{"formula": "Ag₈Pd(BC₄N₄)₇(CN)₄", "sg": "P1", "xc": "HSE06", "calculated minimum vertical gap between the valence and conduction bands [eV]": 0.07}
{"formula": "Ge3SiTe4", "sg": "Pmn21", "case": "(210) surface", "xc": "the study of adsorption in HSE06 (starting from r2SCAN+rVV10's structures)", "remark": "at this coverage", "HSE06-calculated hydrogen adsorption energy ΔE_H [eV]": 0.20}